Simulation summary

| formula | space group | method | result | experimental value |
|---|---|---|---|---|
| buetschliite (K2CaC2O6) | - | r²SCAN | hole effective mass in the ab plane 1.8 m_e; hole eff. mass (c direction) 15 m_e | - |
| beta-cadmium dihydroxide | - | r2SCAN+rVV10 | hole effective mass in the ab plane 1.0 m_e; hole eff. mass (c direction) 1.9 m_e | - |
| Na3Er2SbTe6 | C2/m | r2SCAN+rVV10 | m_h at 6° to [100] 0.57 m_e; b-axis hole effective mass 0.85 m_e; m_h* (6° from c*) 3.1 m_e | - |
| Cs6O2Te | P31m | r2SCAN+rVV10 | hole effective mass in the ab plane 11 m_e; hole eff. mass (c direction) 3.1 m_e | - |
| Sn2Mg3O7 | Cmc21 | r²SCAN | hole eff. mass (c direction) 3.9 m_e; b-axis hole effective mass 11 m_e; hole effective mass along a 13 m_e | - |
| elemental phosphorus | Pm | r2SCAN+rVV10 | hole effective mass perpendicular to the ab plane 0.28 m_e; b-axis hole effective mass 2.1 m_e; hole effective mass along a 3.8 m_e | P (black phosphorus, orthorhombic, Cmce): hole mass = 0.238 m_e (single crystal, cyclotron mass in the a-c plane, field along b) |
| RbLiMoO4 | Cc | r²SCAN | hole eff. mass (c direction) 4.8 m_e; b-axis hole effective mass 13 m_e; m_h* normal to the bc plane 26 m_e | - |
| IrMgKH6 | P312 | r²SCAN | hole effective mass in the ab plane 14 m_e | - |
| Cr2AcCaO8 | I-4m2 | r2SCAN+U | hole effective mass in the ab plane 5.5 m_e; hole eff. mass (c direction) 12 m_e | - |
| CaSrNI | R3m | r2SCAN+rVV10 | hole effective mass in the ab plane 9.1 m_e; hole eff. mass (c direction) 38 m_e | - |
| aluminium thiophosphate | C2/m | r2SCAN+rVV10 | hole effective mass at 13° from the a* axis 0.74 m_e; b-axis hole effective mass 1.6 m_e; valence-band hole effective mass at an angle of 13° to c 3.9 m_e | - |
| BeBrF | P21/c | r2SCAN+rVV10 | hole eff. mass (c direction) 1.6 m_e; b-axis hole effective mass 3.4 m_e | - |
| La2H2TeSe | P-3m1 | r²SCAN | hole effective mass in the ab plane 1.3 m_e; hole eff. mass (c direction) 14 m_e | - |
| U2YTl3Te6 | C2/m | r2SCAN+rVV10 | hole effective mass at 5° from the a* axis 12 m_e; b-axis hole effective mass 16 m_e; valence-band hole effective mass at an angle of 5° to c 32 m_e | - |
| CeAg2K3Cl9 | P-3m1 | r2SCAN+rVV10 | hole effective mass in the ab plane 4.8 m_e; hole eff. mass (c direction) 7.5 m_e | - |
| Co2O3 | Pbca | r2SCAN+U | b-axis hole effective mass 3.1 m_e; hole effective mass along a 5.9 m_e; hole eff. mass (c direction) 13 m_e | - |
| FeY6Si2S14 | P3 | r²SCAN | hole eff. mass (c direction) 32 m_e | - |
| CsSm2CuSe4 | Cmcm | r2SCAN+rVV10 | hole effective mass along a 0.55 m_e; hole eff. mass (c direction) 1.6 m_e; b-axis hole effective mass 2.9 m_e | - |
| MnSrLi2Br6 | R3 | r2SCAN+U+rVV10 | hole effective mass in the ab plane 5.5 m_e; hole eff. mass (c direction) 7.0 m_e | - |
| Rb2CeTbSe4 | P2/m | r2SCAN+rVV10 | b-axis hole effective mass 26 m_e | - |
| C11H13NO4 | P-1 | r2SCAN+rVV10 | hole mass 8° off [101] 2.6 m_e; m_h at 24° to [100] 5.8 m_e; hole effective mass m_h* at 9° from the b* axis 23 m_e | - |
| KCuAsCl6 | C2 | r2SCAN+rVV10 | effective hole mass m_h parallel to [101] 3.2 m_e; b-axis hole effective mass 4.7 m_e; hole mass 2° off [10−1] 18 m_e | - |
| Li10Mg4O9 | P42/nmc | r²SCAN | hole effective mass in the ab plane 7.6 m_e; hole eff. mass (c direction) 6.0 m_e | - |
| Mn2LiSbO6 | R3 | r2SCAN+U | hole effective mass in the ab plane 1.5 m_e; hole eff. mass (c direction) 1.4 m_e | - |